## InO4ScZn [R3m], +1% (0001) biaxial strain
DFT (PBEsol) results
energy relative to the unstrained structure: 2.273 meV atom⁻¹
average in-plane stress (σxx + σyy)/2 (tensile > 0): 3.045 GPa

## BaO6SnSrZr [Pmmm]
DFT (PBEsol) results
average volume per atom: 14.0 A^3/atom